Computed values

At the HSE06 level, In(i) migration in α-beryllium monoxide (path: the lowest for long-range travel, charge +1) (remark: not checked against measurements) shows a migration barrier of 2.39 eV.
According to r2SCAN, Mn(i) migration in hafnium diboride (P6/mmm, no. 191) (remark: not checked against measurements) has a migration barrier within the (001) plane of 1.89 eV, an activation energy for migration in three dimensions of 2.18 eV, an energy of the true interstitial relative to the lowest-energy configuration, in which it occupies a host site of 1.32 eV and a diffusion barrier between interstitial sites, excluding paths that rest on a host atom's site of 0.57 eV.
At the optB86b-vdW on r2SCAN geometries level, Si migration by the interstitial mechanism in NbB2 (P6/mmm) (remark: not checked against measurements) shows a migration barrier within the (001) plane of 3.36 eV, an upper bound on the migration barrier for three-dimensional diffusion of 3.36 eV, a solution energy at the highest saddle point, relative to bulk Si of 10.91 eV, an energy of the true interstitial relative to the lowest-energy configuration, in which it occupies a host site of 2.88 eV and a diffusion barrier between interstitial sites, excluding paths that rest on a host atom's site of 0.49 eV.
At the RPBE on r2SCAN geometries level, vacancy-assisted Re migration in tantalum disilicide (P6222, no. 180) (substituting for Ta, as a complex with a vacant Ta site) (remark: not checked against measurements; an upper bound; activation energies built on it missed their lab check) shows an Em along [001] of 5.53 eV, an upper bound on the migration barrier for three-dimensional diffusion of 5.71 eV and a highest transition-state energy among the impurity hops, referenced to the ground-state impurity–vacancy complex of 5.26 eV.
At the r2SCAN level, diffusion of the interstitial C along the (131) twin boundary in C54 TiSi2 (in the a<b<c setting) (remark: not checked against measurements) shows an Em along [10-1] of 2.19 eV, an Ea for in-plane migration perpendicular to [10-1] of 2.33 eV, a lowest activation energy for migration along the boundary minus that in the bulk of 1.22 eV and a migration barrier in the easiest direction minus the bulk's, plus the segregation energy of -0.07 eV.
At the optB86b-vdW on r2SCAN geometries level, vacancy-assisted W migration in titanium monosilicide (Pnma, no. 62) (replacing titanium, paired with a titanium vacancy, with b < c < a) (remark: not checked against measurements; activation energies built on it missed their lab check) shows an Em along [010] of 3.92 eV, an upper bound on the migration barrier for three-dimensional diffusion of 4.15 eV and a highest transition-state energy among the impurity hops, referenced to the ground-state impurity–vacancy complex of 3.92 eV.
At the RPBE on r2SCAN geometries level, Au migration by the vacancy mechanism in ZrC (Fm-3m) (on Zr's site, paired with a vacancy of Zr) (remark: not checked against measurements; an upper bound; a lower path may be missing; activation energies built on it missed their lab check) shows an activation energy for migration in three dimensions of 5.21 eV and a highest transition-state energy among the impurity hops, referenced to the ground-state impurity–vacancy complex of 4.19 eV.
At the optB86b-vdW on r2SCAN geometries level, vacancy-assisted vanadium migration in Mo3Al (Pm-3n, no. 223) (substituting for Mo, as a complex with a vacant Mo site) (remark: not checked against measurements; an upper bound; activation energies built on it missed their lab check) shows an activation energy for migration in three dimensions of 3.12 eV and a highest transition-state energy among the impurity hops, referenced to the ground-state impurity–vacancy complex of 2.94 eV.